Calculated properties

Task: estimate the r2SCAN+rVV10 result for Ir1 Ni5 Pt2 Si8 [Pm, #6] (+2.4% biaxial strain in the (001) plane).
Answer: density of states within about 0.4 eV of the Fermi energy 0.258 states/eV per atom, strain energy 16.44 meV per atom and average in-plane stress (σ_xx + σ_yy)/2 (tensile > 0) 8.137 GPa

Task: estimate the PET-OMat-S (machine-learned potential) result for SnGe [P63mc] (+1.6% uniaxial strain along [11-20]).
Answer: volume 30.3 A^3/atom